Calculated properties

compound & space group & case & method & closest S-Ni contact [Å] & closest S-Si contact [Å] & S–vacancy distance (vacancy on the nearest ideal Si site) [Å] & site-to-site distance d for the S jump [Å] \\
\hline
Ni2Si & Pnma & S migration by the interstitial mechanism, at the highest saddle for diffusion within the (001) plane, S next to 4 Ni and 2 Si, host Si displaced off the lattice sites & DFT (r2SCAN) & 2.01 & 2.05 & 1.09 & 1.26 \\